Q: What does PBEsol give for the band of the antisymmetric deformation of CH3 bonded to N (8 modes per cell) at the reacting site after the step O-Mo(NMe2)3* → O-MoH(NMe2)2* + MeN=CH2 (earlier: Mo(NMe2)4 binds at O-H and loses NMe2 as HNMe2) on α-cristobalite SiO2(101) with a single-silanol density of 4.9 nm⁻² (A_cell = 1.6 nm²) (remark: not checked against measurements; the product may have lower forms; rough, from few k-points)?
A: The integrated IR absorption intensity per cell, summed over both in-plane polarisations is 56 km/mol.